DFT results

Rh3B2 (R-3c)
functional: r2SCAN
unscreened plasma energy of free electrons: 4.37 eV
least unscreened plasma energy over polarisations: 4.31 eV
lowest plasmon: 23.90 eV
plasmonic quality −ε1/ε2 at 633 nm: 0.51
sunlight absorbed by an opaque piece: 38 %
daylight through a 10 nm film: 40 %

SnRh2Ca (Fm-3m)
functional: r2SCAN
unscreened plasma energy of free electrons: 3.44 eV
lowest plasmon: 13.43 eV
sunlight absorbed by an opaque piece: 45 %
daylight through a 10 nm film: 28 %
mean interband ε2 from 800 to 2500 nm: 35

RhHf2As (P21/m)
functional: r2SCAN
unscreened plasma energy of free electrons: 3.59 eV
least unscreened plasma energy over polarisations: 3.14 eV
lowest plasmon: 18.04 eV
sunlight absorbed by an opaque piece: 49 %
daylight through a 10 nm film: 29 %
width of hyperbolic range: 0.00 eV

Sr3Al2Si3 (Cmcm)
functional: r2SCAN
unscreened plasma energy of free electrons: 2.62 eV
least unscreened plasma energy over polarisations: 1.86 eV
lowest plasmon: 1.42 eV
width of clear window above plasmon: 0.00 eV
sunlight absorbed by an opaque piece: 56 %
daylight through a 10 nm film: 32 %

AlGa3Sr (I4mm)
functional: r2SCAN
unscreened plasma energy of free electrons: 4.70 eV
least unscreened plasma energy over polarisations: 2.80 eV
lowest plasmon: 12.88 eV
sunlight absorbed by an opaque piece: 38 %
daylight through a 10 nm film: 17 %
width of hyperbolic range: 0.22 eV

Ga4AgMg5 (P4/mmm)
functional: r2SCAN
unscreened plasma energy of free electrons: 8.73 eV
least unscreened plasma energy over polarisations: 7.84 eV
lowest plasmon: 12.96 eV
plasmonic quality −ε1/ε2 at 633 nm: 2.7
sunlight absorbed by an opaque piece: 13 %
daylight through a 10 nm film: 29 %

SrPt4Tl (F-43m)
functional: r2SCAN
unscreened plasma energy of free electrons: 3.82 eV
lowest plasmon: 10.03 eV
sunlight absorbed by an opaque piece: 43 %
daylight through a 10 nm film: 16 %
mean interband ε2 from 800 to 2500 nm: 33

Sn2Ga2Zr5 (Cmce)
functional: r2SCAN
unscreened plasma energy of free electrons: 2.35 eV
least unscreened plasma energy over polarisations: 1.50 eV
lowest plasmon: 15.92 eV
sunlight absorbed by an opaque piece: 49 %
daylight through a 10 nm film: 30 %
width of hyperbolic range: 0.00 eV

Bi5MnNd3 (P63/mcm)
functional: r²SCAN+rVV10
unscreened plasma energy of free electrons: 3.34 eV
least unscreened plasma energy over polarisations: 2.23 eV
lowest plasmon: 14.47 eV
sunlight absorbed by an opaque piece: 44 %
daylight through a 10 nm film: 21 %
width of hyperbolic range: 0.00 eV

Al2Fe3La (P6/mmm)
functional: r2SCAN
unscreened plasma energy of free electrons: 2.58 eV
least unscreened plasma energy over polarisations: 2.47 eV
lowest plasmon: 14.76 eV
sunlight absorbed by an opaque piece: 43 %
daylight through a 10 nm film: 19 %
width of hyperbolic range: 0.00 eV

CaAg6Au6 (Immm)
functional: r2SCAN
unscreened plasma energy of free electrons: 6.02 eV
least unscreened plasma energy over polarisations: 5.77 eV
plasmonic quality −ε1/ε2 at 633 nm: 2.0
sunlight absorbed by an opaque piece: 24 %
daylight through a 10 nm film: 48 %
width of hyperbolic range: 0.00 eV

Mg2ZrZn (P4mm)
functional: r2SCAN
unscreened plasma energy of free electrons: 4.41 eV
least unscreened plasma energy over polarisations: 2.72 eV
lowest plasmon: 13.31 eV
sunlight absorbed by an opaque piece: 38 %
daylight through a 10 nm film: 16 %
width of hyperbolic range: 0.00 eV